Simulation summary

We ran r2SCAN+rVV10 on C16H14N8S2 (space group P21/c) and found that its mean electron mass is 3.00 m_e.

When KBC9N3F5 (space group P21/c) is calculated with r2SCAN shifted to the HSE06 gap, the onset of direct absorption at 1 per μm is 5.46 eV, the calculated onset above band gap is 0.11 eV, the onset of direct absorption at 10 per μm is 5.56 eV, the direct absorption at 589 nm is 0.00 per μm and the efficiency of an ideal solar cell 0.5 μm thick by direct absorption is 0.0 %.

We ran r2SCAN on ZrHg3 (space group Pm-3m) and found that its mean Bader basin volume (Zr) is 15.9 Å³ and its mean Bader basin volume (Hg) is 23.3 Å³.

When In3Ga5O12 (indium gallium oxide) (space group Ia-3d) is calculated with r2SCAN, the bulk modulus is 169 GPa.